Relaxed structures from a DFT study of a free-standing 0.47 nm thick (01-11) film of Ta2N (P-3m1); 6 atomic layers, both faces Ta-terminated and cut 0.18 Å above the next N layer

They can include metastable forms, forms that only their symmetry keeps from distorting, and reference structures, such as a clean host or a free molecule. Many lattices were held, and may come from another functional.

A film (2 N and 4 Ta atoms), relaxed in PBEsol:
6
Lattice="3.0754 0 0 1.5377 5.5731 0 0 0 17.7" pbc="T T F"
N 1.538 5.463 7.578
Ta 3.075 3.973 7.659
Ta 1.538 1.371 7.895
Ta 1.538 5.475 9.805
Ta 3.075 2.872 10.041
N 1.538 1.382 10.122

A film (2 N and 4 Ta atoms), relaxed in r2SCAN:
6
Lattice="3.0754 0 0 1.5377 5.5731 0 0 0 17.7" pbc="T T F"
Ta 3.075 3.958 7.65
N 1.538 5.464 7.567
Ta 1.538 1.379 7.881
Ta 1.538 5.467 9.819
N 1.538 1.382 10.133
Ta 3.075 2.887 10.05
